First-principles data

hexagonal La2O3 (P-3m1), Cu on La's site, charge +1, spin 1/2, about C1 symmetry, nucleus: Cu with 4 O at 1.84 to 1.88 Å and 2 La at 3.21 Å, part of the defect, 3.65 Å from the atom with the most spin
functional: PBEsol on HSE06 geometries
remark: not checked against measurements; a lower, rearranged state exists
quadrupole coupling eQVzz/h of ⁶³Cu: 53.0 MHz

quartz (silicon dioxide) (P3$_2$21, #154), $\mathrm{Hf_{Si}}$-$\mathrm{Cu_{i}}$ pair, charge +2, spin 1/2, about C1 symmetry, nucleus: Cu with 4 O at 1.89 to 2.24 Å, part of the defect and with the most spin
functional: PBEsol on HSE06 geometries
remark: not checked against measurements
quadrupole coupling eQVzz/h of ⁶³Cu: -51.6 MHz